Calculated properties

| compound | case | theory | remark | energy of mixing from GeSb2SeTe3 and GeSb2STe3 as such sheets [meV/atom] |
|---|---|---|---|---|
| Ge2Sb4SeSTe6 | atomically thin sheet | DFT-LDA | doubtful: it includes the strain energy of another functional's geometry | 1.296 |
| Ge3Sb6Se2STe9 | atomically thin sheet | HSE06 hybrid DFT | doubtful: it includes the strain energy of another functional's geometry | 2.002 |